With optB88-vdW//r2SCAN+rVV10, we obtain for tricarbonyl(trimethylenemethane)ruthenium adsorbed on a full inhibitor layer of octylphosphonic acid (bound by OctPO3H2 → PC8H18O3* + ½ H2; 5.0 per nm²) on clean (100) surface of TiN (1.78 nm² cell) (remark: not checked against measurements) a molecular adsorption energy (negative if bound) of -0.54 eV.
Calculations on the initial uptake of tetraisopropoxohafnium with no inhibitor on clean Cu(111) compared with amorphous Ta2O5 with an OH density of 4.7 nm⁻² (precursor at 10 Pa) with transition-state theory on rev-vdW-DF2//r2SCAN+rVV10 (no better than guessing on published processes) (remark: this method missed its lab check on sticking probabilities; first steps on ideal surfaces, not a film's selectivity; one patch of a glass that a learned potential made; the limits are for a further step that takes 1 s or no time; the slab has a lower form; this approach missed its lab check on selectivity; uptake on Cu(111) may be too high; uptake on Ta2O5 may be too high) yield a lower limit of log10 of the uptake rate on Cu(111) over that on Ta2O5 (150 °C) of -1.2, a lower limit of log10 of the uptake rate on Cu(111) over that on Ta2O5 (250 °C) of -2.4 and a lower limit of log10 of the uptake rate on Cu(111) over that on Ta2O5 (350 °C) of -3.1.
Calculations on the reaction Ru(EtCp)2 → C14H17Ru* + H* (by C-H scission, on the surface's metal atoms; Ru(EtCp)2 = bis(ethylcyclopentadienyl)ruthenium) at a full inhibitor layer of (dimethylamino)trimethylsilane (bound by SiMe3(NMe2) → SiC3H9* + C2H6N*; 1.2 per nm²), less one molecule per cell, on tungsten (110) surface with an ordered (2×1) oxygen adlayer in three-fold hollows at half-monolayer coverage (1.70 nm² cell) with r2SCAN+rVV10 yield a reacting C-H distance at the transition state of 1.57 Å, a reacting H-W distance at the transition state of 2.12 Å and a reacting C-W distance at the transition state of 2.27 Å.
Calculations on the reaction Ru(dmpd)2 → Ru(dmpd)* + dmpd* (Ru(dmpd)2 = bis(2,4-dimethylpentadienyl)ruthenium) on bare Cu(111) (1.48 nm² cell) with RPBE//r2SCAN+rVV10 (remark: r2SCAN+rVV10 missed its lab check on barriers; from a constrained structure, not a true saddle) yield an activation barrier (from the adsorbed state) of 2.79 eV and a transition-state energy (relative to the separated reactants) of 3.44 eV.
Calculations on the reaction O-H* + Ru(tmm)(CO)3 → O-Ru(CO)3(tmm·H)* (Ru(tmm)(CO)3 = tricarbonyl(trimethylenemethane)ruthenium) at a full inhibitor layer of aniline (bound by aniline + OH* → C6H6N* + H2O; 3.6 per nm²), less one molecule per cell, on OH-terminated wz-CoO(0001), 5.7 bridge-bonded OH per nm², a model for cobalt's native oxide (1.40 nm² cell, gas at 10 Pa) with transition-state theory on r2SCAN+rVV10 (remark: not checked against measurements; a higher saddle may lie on the way; an unconfirmed saddle; with estimated vibrations) yield a log10 of the prefactor of the reaction from the adsorbed state in s⁻¹ (250 °C) of 12.9 and a log10 of the rate constant of the reaction from the adsorbed state in s⁻¹ (250 °C) of 3.0.
Calculations on tetrakis(dimethylamido)molybdenum adsorbed on a full inhibitor layer of acetic acid (bound by AcOH + OH* → C2H3O2* + H2O; 5.4 per nm²) on amorphous Al2O3 with 7.2 OH per 100 Å² of surface (1.11 nm² cell) with r2SCAN+rVV10 (remark: one patch of a glass that a learned potential made; the reference layer relaxed to a lower form; the slab has a lower form) yield a shortest distance from the molecule's H to an inhibitor's O of 2.49 Å, a height of the precursor's Mo above the undisturbed layer's top heavy atom of 3.3 Å and a net Bader charge of the adsorbed molecule of 0.01 e.
Calculations on the reaction O-H* + Y(MeCp)3 → O-Y(MeCp)2* + MeCpH (Y(MeCp)3 = tris(methylcyclopentadienyl)yttrium) at a full inhibitor layer of aniline (bound by aniline + OH* → C6H6N* + H2O; 4.2 per nm²) on amorphous HfO2 with 6.7 OH per 100 Å² of surface (1.19 nm² cell) with rev-vdW-DF2//r2SCAN+rVV10 (remark: not checked against measurements; a surface atom is drawn up, over an unknown barrier; from a constrained structure, not a true saddle; one patch of a glass that a learned potential made) yield a transition-state energy (relative to the separated reactants) of 2.55 eV, an activation barrier (from the adsorbed state) of 3.31 eV and a shift of the transition-state energy by the inhibitor (inhibited less uninhibited surface, each at its best site) of 3.37 eV.
With rev-vdW-DF2//r2SCAN+rVV10, we obtain for the reaction Ru(EtCp)2 → C14H17Ru* + H* (by C-H scission; Ru(EtCp)2 = bis(ethylcyclopentadienyl)ruthenium) at a full inhibitor layer of ethanol (bound by EtOH + OH* → C2H5O* + H2O; 3.4 per nm²), less one molecule per cell, on a-MoO3 surface (4.1 OH nm⁻²) representing the native oxide of molybdenum (1.46 nm² cell) (remark: not checked against measurements; one patch of a glass that a learned potential made) a reaction energy (from the separated reactants to the adsorbed products) of -0.77 eV.
With transition-state theory on rev-vdW-DF2//r2SCAN+rVV10, we obtain for Si(NCO)4 adsorbed on a-Si3N4 surface bearing 4.3 NH2 groups and 4.3 NH groups per nm² (1.16 nm² cell, gas at 10 Pa) (remark: not checked against measurements; one patch of a glass that a learned potential made; the slab has a lower form) a log10 of the equilibrium fractional coverage by the intact molecule, ignoring reactions (250 °C) of -8.4.
With transition-state theory on optB88-vdW//r2SCAN+rVV10, we obtain for H2 adsorbed on a full inhibitor layer of pivalic acid (bound by tBuCOOH → C5H9O2* + ½ H2; 3.8 per nm²) on pristine Ru(0001) (1.57 nm² cell) (remark: r2SCAN+rVV10 missed its lab check on layers' densities and losses; a bond of the adsorbed molecule is much longer than in the gas) a Arrhenius activation energy of molecular desorption (250 °C) of 0.34 eV, a log10 of the rate constant of molecular desorption in s⁻¹ (150 °C) of 10.8, a log10 of the rate constant of molecular desorption in s⁻¹ (250 °C) of 11.6, a log10 of the rate constant of molecular desorption in s⁻¹ (350 °C) of 12.2 and a log10 of the rate constant of molecular desorption in s⁻¹ (450 °C) of 12.5.
With transition-state theory on rev-vdW-DF2//r2SCAN+rVV10, we obtain for the reaction C2F3O* + H2 → C2HF3O + H* at a full inhibitor layer of CF3COOH (bound by CF3COOH → C2OF3* + O* + ½ H2; 3.9 per nm²) on bare Mo(110) (1.54 nm² cell, gas at 10 Pa) (remark: r2SCAN+rVV10 missed its lab check on layers' densities and losses; a lower path may exist; the loss may only thin the layer) a log10 of the net rate per site in s⁻¹, ignoring competing reactions (150 °C) of -6.5, a log10 of the net rate per site in s⁻¹, ignoring competing reactions (250 °C) of -3.7, a log10 of the net rate per site in s⁻¹, ignoring competing reactions (350 °C) of -1.8 and a log10 of the net rate per site in s⁻¹, ignoring competing reactions (450 °C) of -0.5.
Calculations on H2 adsorbed on AlN(0001), with NH2 on three in four of the top Al atoms and NH3 on the rest, carrying the product of Mo(cht)(CO)3 → Mo(cht)(CO)2* + CO (1.00 nm² cell) with HSE06-D3(BJ)//r2SCAN+rVV10 (remark: not checked against measurements; the polar slab has an unscreened field) yield a molecular adsorption energy (negative if bound) of -0.10 eV.
With transition-state theory on rev-vdW-DF2//r2SCAN+rVV10, we obtain for the reaction Co(CO)2* + H2 → CoH(CO)2* + H* (with that H on an atom that held the fragment) on a-SiO2 (4.1 OH/nm²) bearing O-Co(CO)2* formed by O-H* + CpCo(CO)2 → O-Co(CO)2* + CpH (1.45 nm² cell, gas at 10 Pa) (remark: not checked against measurements; a higher saddle may lie on the way; a lower path may exist; one patch of a glass that a learned potential made; other bonds change too; the precursor's own reaction is doubtful; the product can fall back, so it assumes a further step that takes 1 s; the slab has a lower form; with estimated vibrations) a log10 of the net rate per site in s⁻¹, ignoring competing reactions (150 °C) of -13.6, a log10 of the net rate per site in s⁻¹, ignoring competing reactions (250 °C) of -12.9, a log10 of the net rate per site in s⁻¹, ignoring competing reactions (350 °C) of -12.5 and a log10 of the net rate per site in s⁻¹, ignoring competing reactions (450 °C) of -12.2.
Calculations on the reaction Ru(EtCp)2 → Ru(EtCp)* + EtCp* (Ru(EtCp)2 = bis(ethylcyclopentadienyl)ruthenium) on disordered RuO2 on Ru(0001) with an OH density of 3.8 nm⁻² (ruthenium native-oxide model) (1.57 nm² cell) with RPBE//r2SCAN+rVV10 (remark: r2SCAN+rVV10 missed its lab check on barriers; a lower path may exist; its electronic state is in doubt; one patch of a glass that a learned potential made; the saddle covers only part of the step) yield an activation barrier (from the adsorbed state) of 2.88 eV and a transition-state energy (relative to the separated reactants) of 3.41 eV.
Calculations on bis(ethylcyclopentadienyl)ruthenium adsorbed on Si0.5Ge0.5(100), with OH on each dimer's Si and H on its Ge, on alternate sides of the row (1.22 nm² cell) with transition-state theory on r2SCAN+rVV10 (remark: not checked against measurements; one random arrangement of the alloy) yield a Arrhenius activation energy of molecular desorption (250 °C) of 0.88 eV, a log10 of the prefactor of molecular desorption in s⁻¹ (250 °C) of 17.5, a log10 of the rate constant of molecular desorption in s⁻¹ (150 °C) of 7.0, a log10 of the rate constant of molecular desorption in s⁻¹ (250 °C) of 9.0, a log10 of the rate constant of molecular desorption in s⁻¹ (350 °C) of 10.4 and a log10 of the rate constant of molecular desorption in s⁻¹ (450 °C) of 11.3.